Simulation summary

Formula & Space group & Case & Theory & Remark & one-third of the trace of the ⁵⁹Co hyperfine tensor [MHz] & Axial hyperfine interaction constant b for Co-59 (A∥ = a + 2b) [MHz] \\
\hline
rutile titania & - & substitutional Co on the Ti site (Co$_{Ti}$), charge -2, spin 3/2, about D2h symmetry, nucleus: Co with 6 O at 2.05 to 2.08 Å, part of the defect and with the most spin & hybrid DFT (HSE06) & transition-metal guests' couplings missed their lab check; the orbital term is left out, and may be large & -169 & -24.5 \\
hexagonal La2O3 & P-3m1 & Co on La's site, charge +1, spin 5/2, about C3v symmetry, nucleus: Co with 4 O at 1.79 to 1.84 Å, part of the defect and with the most spin & hybrid DFT (HSE06) & transition-metal guests' couplings missed their lab check; the orbital term is left out, and may be large & -144 & -2.61 \\